Simulation summary

crystal & symmetry & case & measured & method & remark & result \\
\hline
Ag2CdSiTe2Se2 & C2 & - & - & a fit to the RPA's screening (on r²SCAN's bands) & - & range-separation parameter 1.19 Å⁻¹ \\
tetragonal MgGe & P4/mmm, No. 123 & - & - & PBEsol & - & shear modulus μ 18 GPa; Young modulus 48 GPa \\
monoclinic BaGa$_4$O$_7$ & C2/c, No. 15 & - & - & HSE06 & - & calculated bandgap 4.2 eV \\
trigonal Ga$_3$AlTeSe$_3$ & P3m1, No. 156 & - & - & r²SCAN+D4 & - & ΔH$_f$ -0.6 eV per atom \\
tetragonal Ag$_2$BeGeTe$_4$ & I$\bar{4}$, No. 82 & temperature: 300 & - & Boltzmann equation in r²SCAN+rVV10 & - & isotropic average of the lattice thermal conductivity tensor at 300 K (Boltzmann transport, r2SCAN meta-GGA) 1.61 W m⁻¹ K⁻¹; smallest eigenvalue of the κ$_L$ tensor at 300 K (r2SCAN-BTE) 1.39 W m⁻¹ K⁻¹; κ$_{ph}$ anisotropy ratio (max/min, 300 K, r2SCAN-BTE) 1.24; average relative linewidth ⟨Γ/ω⟩ at 300 K from the r2SCAN phonon Boltzmann equation 2.88 %; Wigner coherence term as a fraction of the total lattice thermal conductivity at 300 K (r2SCAN, Boltzmann transport) 5.10 % \\
rhombohedral KNaRuOsO$_6$ & R$\bar{3}$, No. 148 & - & - & r²SCAN+rVV10 & - & ΔH$_f$ -1.5 eV per atom \\
chalcopyrite AgGaTe$_2$ & - & - & density 6.05 g/cm³ (chalcopyrite, X-ray), cohesive energy 2.81 eV per atom (heat of atomization) & r²SCAN & - & density 5.85 g cm⁻³; E$_{compound}$ − E$_{competing}$ phases -42 meV per atom; cohesive energy (E$_{coh}$) 2.90 eV per atom \\
triclinic Pb$_5$Ti$_5$O$_{14}$ & P1, No. 1 & - & - & Boltzmann equation in the hybrid HSE06 & - & HSE06 BTE fraction of phonon thermal conductivity arising from intermode tunneling at 300 K 44.10 %; κ$_L$,max/κ$_L$,min at 300 K (HSE06, BTE) 2.27; smallest principal value of the HSE06 BTE lattice thermal conductivity tensor at 300 K 0.97 W m⁻¹ K⁻¹; average phonon linewidth-to-frequency ratio at 300 K from the Boltzmann transport equation with HSE06 6.18 %; HSE06 lattice thermal conductivity κ$_{lat}$ at 300 K, averaged over x, y and z 1.7 W m⁻¹ K⁻¹ \\
Li2CrF4 & C2/m & - & - & r²SCAN+U & the magnetic order is undecided & highest magnetic moment on any atom 3.07 μB; magnetisation μ$_{0M}$ 0.60 T; energy by which FM order is favored over the best competing order -0.1 meV per magnetic atom \\
rhombohedral CaBiO$_3$ & R3, No. 146 & - & - & r²SCAN & - & volume 15 Å3/atom \\
LaBiTh2O4 & P4/mmm & - & - & HSE06 & - & net spin moment 0.0 μB/atom \\
monoclinic C$_5$H$_8$ON$_2$F$_4$ & C2/c, No. 15 & - & - & HSE06+D3 & - & net spin moment 0.0 μB/atom \\
monoclinic SiB$_2$O$_5$ & C2, No. 5 & - & - & HSE06 & - & net spin moment 0.0 μB/atom \\
vulcanite CuTe & Pmmn, No. 59 & - & - & optB86b-vdW & - & net spin moment 0.0 μB/atom \\
Cs2GeSi & I-4c2 & - & - & HSE06 & - & calculated min. direct gap 1.63 eV; calculated band gap with SOC 1.61 eV \\
(11$\bar{2}$0) rhombohedral Na$_2$SnGeI$_3$Br$_3$ surface & R3, No. 146 & - & - & r²SCAN+rVV10 & - & specific surface energy 0.2 J/m^2 \\
trigonal Te$_4$S & P3$_2$21, No. 154 & - & - & r²SCAN+rVV10 & - & ΔH$_f$ 0.0 eV per atom \\
monoclinic CuAuO$_2$ & P2$_1$/c, No. 14 & temperature: 300 & - & derived from AMSET without the carriers' screening of phonons (r²SCAN's bands fitted to HSE06's, with spin-orbit coupling), and from the phonons' Boltzmann equation (r²SCAN+U) & - & dimensionless figure of merit at 600 K, optimized over hole concentration, with the phonon thermal conductivity scaled from 300 K 0.15 \\
rhombohedral ZnMn$_3$O$_7$ & R$\bar{3}$, No. 148 & - & - & Meep, on r²SCAN with the gap of HSE06 & - & wire-grid polarizer extinction ratio at 365 nm 0.9 dB; optical transmission through the wire-grid polarizer (WGP) at 365 nm 96 % \\
CsAgCdTeSe & Pnma & (010) surface & - & r²SCAN+rVV10 & - & specific surface energy 0.4 J/m^2 \\
MgAl2SiP4 & Cm & - & - & r²SCAN & - & density 2.31 g cm⁻³; E$_{compound}$ − E$_{competing}$ phases 7 meV per atom; cohesive energy (E$_{coh}$) 4.02 eV per atom \\
hexagonal BiHf$_4$S$_3$ & P$\bar{6}$m2, No. 187 & - & - & r²SCAN & - & density 11.24 g cm⁻³; cohesive energy (E$_{coh}$) 5.79 eV per atom; D(E$_F$) 0.245 per eV per atom \\
NiAs-type AlAs & P6$_3$/mmc, No. 194 & - & - & r²SCAN & - & r2SCAN square-wire resistivity ρ (w = 8 nm, T = 300 K, any SOC correction included) 52.7 μΩ cm; Drude momentum relaxation time of electrons at 300 K in r2SCAN, with any spin-orbit coupling correction included 9.6 fs; Ziman resistivity ρ$_e$-ph at T = 77 K (r²SCAN plus SOC correction, if any) 6.31 μΩ cm; Drude plasma frequency from r2SCAN, SOC-corrected where applicable 3.63 eV; (1/ρ)(dρ/dT) of the phonon-limited resistivity at 300 K in r2SCAN with any SOC correction 0.362 % per K; resistivity anisotropy ρ$_{max}$/ρ$_{min}$ (r2SCAN, with any spin-orbit correction) 1.57 \\
(101) monoclinic Te$_8$Se surface & C2, No. 5 & - & - & r²SCAN & - & ionization energy 5.0 eV \\
Mg5Ag2P4 & I-42m & - & - & HSE06 & - & calculated min. direct gap 1.77 eV \\
Si6Sb3As & Pm & temperature: 300 & - & Boltzmann equation in r²SCAN+rVV10 & - & isotropic average of the lattice thermal conductivity tensor at 300 K (Boltzmann transport, r2SCAN meta-GGA) 17.41 W m⁻¹ K⁻¹; lowest directional κ$_L$ at 300 K (r2SCAN+vdW) 2.84 W m⁻¹ K⁻¹; κ$_{ph}$ anisotropy ratio (max/min, 300 K, r2SCAN-BTE) 11.75; average frequency-normalised phonon broadening at 300 K from r2SCAN including dispersion interactions 0.5 %; Wigner coherence term as a fraction of the total lattice thermal conductivity at 300 K (r2SCAN, Boltzmann transport) 0.45 % \\
In5S7 & C2/m & (001) surface & - & r²SCAN & - & specific surface energy 0.2 J/m^2 \\
triclinic Be$_2$B$_3$C$_2$N$_7$ & P1, No. 1 & - & - & rev-vdW-DF2 & - & volume 9 Å3/atom \\
cubic Pa$_3$Ge & Pm$\bar{3}$m, No. 221 & - & - & PBEsol & - & B$_0$ 120 GPa \\
orthorhombic Al$_4$Si$_3$O$_{12}$ & Pnma, No. 62 & - & - & r²SCAN & - & net spin moment 0.0 μB/atom \\
ZnTiN2 & Pna21 & - & - & r²SCAN, of the electrons alone, at long wavelengths & - & double refraction 0.091; refractive index (RI) 2.691 \\
Bi2Si2O7 & P21/c & - & - & r²SCAN & - & ΔH$_f$ -2.2 eV per atom \\